Calculated properties

| compound | space group | theory | remark | ΔH_mix relative to InP (Fm-3m) and GaP (Fm-3m) [meV atom⁻¹] |
|---|---|---|---|---|
| GaIn3P4 | Pm-3m | r2SCAN | doubtful: the cell and its end members may not have kept one structure | 34.58 |